DFT results

crystal  symmetry  method  mean Bader basin volume (La) [Å³]  mean Bader basin volume (Ni) [Å³]  mean Bader basin volume (Hf) [Å³]  mean Bader basin volume (S) [Å³]
HfNiLa2S5  Cmc21  r²SCAN  20.1  12.4  12.8  24.1